Q: What does hybrid DFT (HSE06) give for interstitial Ta in 4H-SiC (P63mc) (4H polytype, charge 0, spin 1/2, about C3v symmetry, nucleus: Si with 4 C at 1.86 to 1.88 Å, 4.98 Å from the atom with the most spin, mean of 3 alike) (remark: the isotropic part lacks core polarization)?
A: The principal ²⁹Si hyperfine value (smallest in size) is -9.22 MHz, the principal ²⁹Si hyperfine value (middle in size) is -9.25 MHz and the principal ²⁹Si hyperfine value (largest in size) is -10.6 MHz.

Task: estimate the hybrid DFT (HSE06) result for a complex of a F interstitial defect and a lattice vacancy in Si-I (charge 0, spin 1/2, about Cs symmetry, nucleus: Si with 4 Si at 2.35 to 2.36 Å, 3.72 Å from the atom with the most spin) (remark: the isotropic part lacks core polarization).
Answer: principal ²⁹Si hyperfine value (smallest in size) -32.8 MHz, principal ²⁹Si hyperfine value (middle in size) -34.3 MHz and principal ²⁹Si hyperfine value (largest in size) -47.1 MHz

Q: What does hybrid DFT (HSE06) give for a complex of a vacancy on the Si sublattice and a C-for-Si substitution in beta-Si$_{3}$N$_{4}$ (charge 0, spin 1, about C1 symmetry, nucleus: Si with 4 N at 1.72 to 1.74 Å, 1.72 Å from the atom with the most spin) (remark: the ground state is unsure; the isotropic part lacks core polarization)?
A: The principal ²⁹Si hyperfine value (smallest in size) is 13.0 MHz, the principal ²⁹Si hyperfine value (middle in size) is 15.0 MHz and the principal ²⁹Si hyperfine value (largest in size) is 15.3 MHz.

Task: estimate the hybrid DFT (HSE06) result for a complex of a F interstitial defect and a Mg-for-Si substitution in low quartz (SiO$_{2}$) (charge -2, spin 1/2, about C1 symmetry, nucleus: Si with 4 O at 1.59 to 1.62 Å, 3.25 Å from the atom with the most spin) (remark: the isotropic part lacks core polarization).
Answer: principal ²⁹Si hyperfine value (smallest in size) 2.22 MHz, principal ²⁹Si hyperfine value (middle in size) 3.20 MHz and principal ²⁹Si hyperfine value (largest in size) 3.52 MHz